crystal & space group & case & theory & remark & result \\
\hline
HfNi6Sn & P4/mmm & neutral vacant Hf site, pure-element reservoirs, 32-atom supercell & PBEsol & - & E_f 4.96 eV \\
SrPdCuGe2(1 0 0) surface & I-4m2 & 4.3 Å thick film & HSE12 & doubtful & work function Φ 3.52 eV \\